Calculated properties

rev-vdW-DF2 run on the reaction Hf(NH2)Br4* → Hf(NH2)Br3* + Br* on Hf/N-terminated HfN(100) (remark: this method missed its lab check) finished: barrier height from the adsorbed reactant to the transition state = 0.48 eV
r2SCAN run on a-InGaO (In:Ga = 1:5), O atom (bonded to 3 Ga; 3.08 Å from the defect) at an O vacancy (charge +2; the missing O was bonded to 4 Ga; nearest metals Ga at 2.2 Å, Ga at 2.3 Å, Ga at 3.1 Å, Ga at 3.1 Å and Ga at 3.1 Å) (remark: such values missed their lab check; a learned potential made the glass; includes a lasting rearrangement of the glass) finished: C_Q(¹⁷O) = 5.54 MHz, asymmetry ηQ of the quadrupole coupling tensor = 0.16
rev-vdW-DF2 run on reaction Co(iPr-dad)2* → Co(iPr-dad)* + iPr-dad* on Co/Si-terminated CoSi(100) precovered with 15.4 Si per nm², 1.56 nm² cell, iPr-dad: 1,4-diisopropyl-1,4-diazabutadiene (remark: this method missed its lab check on clean surfaces' barriers; the surface itself rearranges; an adsorbed state may be short-lived; the barrier may be far too high, as the path may not begin at the reactant's lowest pose; the layer is metastable; only an estimate, as no saddle converged) finished: barrier height from the adsorbed reactant to the transition state = 0.55 eV
r2SCAN run on amorphous phase of In-Ga-Zn-O with 1:4:1 cation stoichiometry, O atom (of a hydroxyl; neighbours Ga at 1.93 Å (which has 4 O), Zn at 1.95 Å (4 O); H at 0.981 Å; 0.98 Å from the defect) at an O vacancy holding two H (charge +2; as one H on metal and a hydroxyl; the missing O was bonded to 2 Ga and 1 Zn; nearest metals Ga at 1.9 Å, Ga at 2.2 Å, Zn at 2.6 Å, Ga at 3.0 Å and Ga at 3.6 Å) (remark: not checked against measurements; a learned potential made the glass; without the cell's charged background, about 0.2 eV higher per unit of positive charge; with the core hole its sign may differ) finished: initial-state ΔBE(O 1s) vs. the O mean in the defect-free film = 1.12 eV, O 1s BE shift (initial state only, same atom, defective minus pristine) = 1.54 eV